Computed values

r2SCAN meta-GGA predicts that Ba₂N (112̄0) [R3̄m] (9.9 Å film) has an E_vac − EF of 2.14 eV.
DFT-LDA predicts that NiAs-type CrTe (112̄0) (8.1 Å film) has an E_vac − EF of 4.50 eV.
DFT-LDA gives an atomically thin sheet of TiTeSe (remark: doubtful) an E_vac − EF of 5.01 eV.
GGA-PBEsol predicts that the (10-10) surface of Ti [P6/mmm] (6.6 Å film) has an E_vac − EF of 3.64 eV. As measured, Ti (P63/mmc) has a work function of 4.1 eV (approximate value, photoelectric threshold).